Simulation summary

hybrid DFT (HSE06) predicts that AlAs3In2 in Cmc21, no. 36 has a hole mass (harmonic mean over directions) of 0.175 m_e, a shear modulus (Hill average) of 33.67 GPa, a Young's modulus (Hill average) of 85.88 GPa, an energy of mixing from InAs and AlAs in the P63mc structure of 0.568 meV/atom, a Poisson's ratio (Hill average) of 0.275 and a Vickers hardness (empirical estimate) of 5.084 GPa.
DFT (r2SCAN) predicts that I12K3RbSn2 in P1, no. 1 (remark: doubtful) has a hole mass (harmonic mean over directions) of 2.141 m_e.
DFT (r2SCAN) gives Al2AsSb in P3m1 a hole mass (harmonic mean over directions) of 0.277 m_e.
DFT (r2SCAN) gives Ga2MgN4Sn in Pmm2, no. 25 (remark: doubtful) a hole mass (harmonic mean over directions) of 1.227 m_e.
DFT (PBEsol) predicts that Ge2Se6Sn in C2/c, no. 15 has a hole mass (harmonic mean over directions) of 0.361 m_e.
hybrid DFT (HSE06) predicts that AgAlCuS4Tl in I-4, no. 82 has a hole mass (harmonic mean over directions) of 0.535 m_e and an energy of mixing from Ag2TlAlS4 and Cu2TlAlS4 in the I-4 structure of 0.050 meV/atom.
DFT (r2SCAN) predicts that Ge2O9PbSi2 in Ama2, no. 40 has a hole mass (harmonic mean over directions) of 3.046 m_e.
DFT (r2SCAN) gives CdHgGeSiP4 in I-4 a hole mass (harmonic mean over directions) of 0.248 m_e, a shear modulus (Hill average) of 42.23 GPa, a Young's modulus (Hill average) of 107.6 GPa, an elastic constant C11 of 120.8 GPa, an elastic constant C12 of 57.50 GPa and an elastic constant C13 of 62.39 GPa.